formula; system; theory; remark; result
pristine Cu(111); "reaction Hf(NO3)4 → HfN4O12* (with its ring open) at a full inhibitor layer of butanethiol (bound by BuSH → C4H9S* + ½ H2; 6.1 per nm²), simulation cell cross-section 1.48 nm²"; r2SCAN+rVV10; "a surface atom is drawn up, over an unknown barrier; an unconfirmed saddle"; "partial charge of the reacting Cu atom at the transition state from Bader analysis 0.61 e; partial charge of the reacting O atom at the transition state from Bader analysis -0.96 e; partial charge of the reacting N atom at the transition state from Bader analysis 0.56 e"
Cu2O(100) with a bridging OH density of 5.6 nm⁻², as a model of the native oxide on Cu; "reaction SiMe3(NMe2) → SiMe3* + NMe2* (with further changes of bonds; SiMe3(NMe2) = (dimethylamino)trimethylsilane), simulation cell cross-section 1.43 nm²"; r2SCAN+rVV10; -; "partial charge of the reacting Cu atom at the transition state from Bader analysis 0.60 e; partial charge of the reacting O atom at the transition state from Bader analysis -1.30 e; partial charge of the reacting Si atom at the transition state from Bader analysis 2.98 e; partial charge of the reacting N atom at the transition state from Bader analysis -1.28 e"